Simulation summary

When Mg₄RhCd (No. 123) is calculated with DFT-r2SCAN, the mean density of states in a window of roughly ±0.2 eV centred on E_F is 0.294 states/eV per atom.